* amorphous SiO$_{2}$ with 4.1 OH per 100 Å² of surface, reaction [C4H10O3P]* + Mo(CO)6 → [C4H10O3P]Mo(CO)5* + CO at a full inhibitor layer of butylphosphonic acid (bound by BuPO3H2 + OH* → PC4H10O3* + H2O; 3.4 per nm²), 1.45 nm² surface unit cell: ωB97M-V//r2SCAN+rVV10 (remark: not checked against measurements; one patch of a glass that a learned potential made; the separated products may be too high; the slab has a lower form) reaction energy to the fully separated products, referenced to the separated reactants 0.25 eV
* reaction Ru(PF3)* → Ru* + PF3* on Ru(0001) precovered with 5.9 CO per nm², 1.02 nm² surface supercell: RPBE//rev-vdW-DF2 (remark: this method puts whole depositions too far uphill) surface reaction energy ΔE, each adsorbate in its own cell -0.01 eV
* reaction Mo(PhEt)* + O* → Mo(cyclo[C(CHCH3)CHCHCHCHCH])* + OH* on Mo(321), PhEt: ethylbenzene: r2SCAN+rVV10//rev-vdW-DF2 (remark: this method puts whole depositions too far uphill) surface reaction energy ΔE, each adsorbate in its own cell 0.22 eV
* *CH$_{2}$N → *HCN + *H over Ir(111): RPBE//rev-vdW-DF2 (remark: not checked against measurements) surface reaction energy ΔE, each adsorbate in its own cell 0.27 eV
* W(110) with 5.3×10¹⁴ cm⁻² Cl adsorbed on the terrace, etch step *WCl5 + *Cl → WCl6(g) (the W is an adatom, and takes Cl from the terrace), surface unit cell of 1.13 nm²: r2SCAN+rVV10 (remark: not checked against measurements) energy of reaction with the products at infinite separation 6.39 eV, ΔE$_{rxn}$ (to adsorbed products) 2.84 eV, energy of the desorbed gaseous product relative to its adsorbed state 3.55 eV, reaction energy with the product kept adsorbed in its lowest-energy geometry found 1.38 eV, desorption energy of the gas-phase product from its most stable adsorbed configuration found 5.01 eV